With LDA, we obtain for CdI6Sr2 (P-31m, #162) a volume of 39 Å³/atom.